intermetallic Mg₇In₂Al₂ (C2/m, no. 12) | r2SCAN meta-GGA | average volume per atom: 22.1 Å³ per atom
La3IrC4 (C2/m) | r2SCAN meta-GGA | spectral extent of optical hyperbolicity: 0.00 eV | average interband dielectric loss factor ε″ over the 800–2500 nm band: 35
C₃H₉AsN₆O₄ (P1̄, no. 2) | r²SCAN+rVV10 | heat of formation: -0.57 eV per atom
Sr2CoReO6 (P21/c) | r²SCAN+U | valence-band effective DOS at 300 K: 1.6e+20 per cm³ | spacing between the uppermost valence band and the next one of like spin: 0.00 eV | energy offset to the valence-band maximum of the other spin channel: 1.73 eV